Calculated properties

Calculations on a substitutional Mg impurity at the Mn site ($\mathrm{Mg_{Mn}}$) in AuPd$_2$Mn (P4/mmm) (25% Mg doping) with DFT (PBEsol) yield an average DOS within approximately ±0.4 eV of the Fermi level of 0.502 states/eV per atom, a spin polarization near E$_F$ of 9.55 %, a net magnetic moment of the simulation cell (spin only) of 12.87 μB and a maximum spin magnetic moment on a single atom of 3.979 μB.
Calculations on Sn$_4$MnTe$_5$ (I4) with r2SCAN+rVV10 (remark: not the ground state; doubtful: it includes the strain energy of another functional's geometry) yield a ΔH$_f$ of -0.31 eV atom⁻¹.
With PET-OMat-S (machine-learned potential), we obtain for a neutral Si vacancy (site 4 of 7) in SnSi13 (Imm2) (28-atom cell, Si-rich) an E$_{form}$ of 2.23 eV.
With DFT (PBEsol), we obtain for Cd substituting for Cu (site 3 of 3) in Ni6Cu5Al (Immm) (1 in 15) an average DOS within approximately ±0.4 eV of the Fermi level of 1.047 states/eV per atom.